DFT results

| compound | symmetry | theory | remark | result |
|---|---|---|---|---|
| KGdHgS3 | Cmcm | r2SCAN+rVV10 | - | mean spins with what they induce (Gd) 7 μB |
| MgCd2NpO6 | P21/c | r2SCAN shifted to the HSE06 gap | - | refractive index at 589 nm (at 60° from a) 2.15; refractive index at 589 nm (along b) 2.19; refractive index at 589 nm (at 25° from c) 2.19 |
| TlAuPaTe3 | P21/m | r2SCAN+rVV10 | - | electron mass (along b) 4.6 m_e; electron mass (at 3° from a) 5.8 m_e; electron mass (at 3° from the normal to the ab plane) 15 m_e |
| Sr3Mg4Ag4 | Immm | r²SCAN | - | volume 26.4 Å³/atom |
| ordered K0.2Na0.8F | C2/m | r2SCAN + spin-orbit coupling | - | valence spin splitting 0.00 meV; valence spin splitting coefficient α 0.00 eV Å; conduction spin splitting 0.00 meV; conduction spin splitting coefficient α 0.00 eV Å |
| Zr3PdZn2 | P4/mmm | r²SCAN | - | nearest neighbours (Zr–Zn) 2.88 Å; nearest neighbours (Zr–Pd) 2.89 Å |
| Sr2Pd3CuSi4 | P-4m2 | r²SCAN | - | absorption of a small sphere in water (400 to 700 nm) 37 μm²/μm³; absorption of a small sphere in water (700 to 1350 nm) 4.7 μm²/μm³ |
| Ca2Zn2Ge | C2/m | r²SCAN | - | mean Bader charge (Ca) 1.34 e; mean Bader charge (Zn) -0.68 e; mean Bader charge (Ge) -1.32 e |
| CsCaCuF6 | Imma | HSE | - | computed band gap 3.76 eV |
| CaPdAs2 | Cmcm | r²SCAN | - | resistivity times mean free path along worst axis 42.7 ×10⁻¹⁶ Ω m² |
| V2Rh2C | R-3m | r²SCAN | - | nearest neighbours (V–C) 1.99 Å; nearest neighbours (V–Rh) 2.59 Å |
| MgNb2Ir3Sb3 | Cc | r²SCAN | - | electron density of states mass 0.59 m_e; effective density of conduction states at 300 K 1.1e+19 per cm³; distance to the next conduction band 0.68 eV; hole mass 1.9 m_e; hole density of states mass 4.9 m_e; effective density of valence states at 300 K 2.7e+20 per cm³ |
| NaBaLaCl6 | P-31c | r²SCAN | - | r2SCAN gap without the coupling 5.26 eV |
| SmMoO4Br | P-1 | HSE | 4f levels left out | computed least direct gap 3.25 eV |
| Cm2(C2O4)3·6H2O | P-1 | r2SCAN+rVV10 | - | energy above hull 27 meV/atom; cohesive energy 5.03 eV/atom; density 3.81 g/cm³; net moment 0.00 μB per formula unit; formation energy with spin-orbit coupling -1.504 eV/atom |
| ZnNiF4 | Cmmm | r2SCAN+U | - | electrons per atom (filled shells, Zn 3d) 10; band centre from the valence band top (filled shells, Zn 3d) -3.37 eV; electrons per atom (filled shells, Ni 3d) 8.1; band centre from the valence band top (filled shells, Ni 3d) -1.83 eV; electrons per atom (filled shells, F 2p) 5.8; band centre from the valence band top (filled shells, F 2p) -3.40 eV |
| NaBi6O4(AsO4)4 | P-1 | r²SCAN | - | states at the Fermi level 0.31 per eV per atom |
| Hf4MoIr3 | I4/mmm | r²SCAN | - | states at Fermi level with spin-orbit coupling 0.35 per eV per atom |
| SrAu3Ga4 | P4/mmm | r²SCAN | - | energy of formation -0.48 eV/atom |
| Pt2Ag2Au5 | P-1 | r²SCAN | - | energy of formation -0.03 eV/atom |
| InSbO4 | Cmmm | HSE | - | computed least direct gap 2.49 eV; computed band gap with spin-orbit coupling 2.50 eV; computed least direct gap with spin-orbit coupling 2.50 eV |
| Y6Ni2Zn | Immm | r²SCAN | - | permittivity at 633 nm (ε1) -5.0; permittivity at 633 nm (ε2) 18 |
| MgNiGa | Imma | r²SCAN | - | wavelength (dip in reflectance) 480 nm; reflectance (dip in reflectance) 48 % |
| RbKS2 | P-62m | r2SCAN+rVV10 | - | mean Bader charge (Rb) 0.79 e; mean Bader charge (K) 0.81 e; mean Bader charge (S) -0.80 e |